Crystal; Symmetry; Case; Functional; Remark; Result
delta-WN; -; -; DFT (PBEsol); -; "density of states within about 0.2 eV of the Fermi level 0.503 states/eV per atom; mean Fermi velocity 7.194 10⁵ m/s"
orthorhombic NbCrN₂; Pmm2, #25; +1.2% [001] uniaxial strain; CHGNet 0.3.0 (machine-learned potential); -; volume 9.9 Å³/atom
cubic Li₂RhIn; F-43m, #216; in the Li₂AgIn lattice; DFT (PBEsol); -; "density of states within about 0.2 eV of the Fermi level 0.399 states/eV per atom; mean Fermi velocity 6.886 10⁵ m/s; Drude plasma energy (mean over directions) 5.579 eV; resistivity times mean free path, ρλ (mean over directions) 11.67 10⁻¹⁶ Ω m²"
rhombohedral Hf₂ZrNb₂N₅; R-3m, #166; -1% (0001) biaxial strain; DFT (PBE); doubtful; energy relative to the unstrained cell 3.339 meV/atom
TaNbMo2; P2/m; -; SevenNet-l3i5 (machine-learned potential); -; lowest optical phonon at the zone centre (negative if imaginary) 109.1 cm⁻¹
zinc-blende SnGe; -; -1.5% (110) biaxial strain; PET-OMat-S (machine-learned potential); -; volume 29.4 Å³/atom
Ti₂Te₃S; -; freestanding sheet, ε_biax = -3% in plane; DFT (PBEsol); -; "density of states within about 0.2 eV of the Fermi level 0.716 states/eV per atom; energy relative to the unstrained cell 15.74 meV/atom; mean in-plane stress, positive in tension -2.579 N/m"
orthorhombic CuInAsCl; I2₁2₁2₁, #24; -1% (100) biaxial strain; DFT-LDA; -; volume 23.3 Å³/atom